Compound & Space group & Method & p-type zT_max at 900 K with κ$_{lat}$ extrapolated from 300 K \\
\hline
MgCdZn2Te4 & I-42m & derived from AMSET without the carriers' screening of phonons (r²SCAN's bands fitted to HSE06's, with spin-orbit coupling), and from the phonons' Boltzmann equation (r²SCAN+rVV10) & 0.58 \\
La$_{3}$AlS$_{6}$ & Cmc2$_{1}$ & derived from AMSET without the carriers' screening of phonons (r²SCAN's bands fitted to HSE06's, with spin-orbit coupling), and from the phonons' Boltzmann equation (r²SCAN) & 0.178 \\